Calculated properties

compound, system, method, remark, result
gaseous FeF(CO), name: carbonylfluoroiron, ωB97X-D3(BJ), -, Fe–F interatomic distance 1.810 angstrom; Fe–C interatomic distance 1.821 angstrom; C–Fe–F angle 179 °
gaseous FeF2(CO)⁺, "sextet, cation of: carbonyldifluoroiron", ωB97X-D3(BJ), -, center–ligand internuclear distance R(Fe–F) 1.707 angstrom; Fe–C interatomic distance 2.223 angstrom; smallest carbon–iron–fluorine angle 113 °; largest C–Fe–F bond angle 114 °; angle between two Fe–F bonds 133 °
gaseous FeF2(CO)2⁻, "quartet, anion of: dicarbonyldifluoroiron", ωB97X-D3(BJ), a ground state's spin is unsure, center–ligand internuclear distance R(Fe–F) 1.889 angstrom; center–ligand internuclear distance R(Fe–C) 1.922 angstrom; angle between two Fe–C bonds 83 °; C–Fe–F angle 114 °; angle between two Fe–F bonds 116 °